Task: estimate the DFT-PBE result for ordered Zr0.5Ti0.5S2 in Pmmn, #59 (remark: doubtful).
Answer: cell volume per atom 25.9 Å3/atom

Q: What does PET-OMat-S+D3(BJ) (machine-learned potential) give for Sn3N4 in P31c, #159?
A: The cell volume per atom is 17.0 Å3/atom.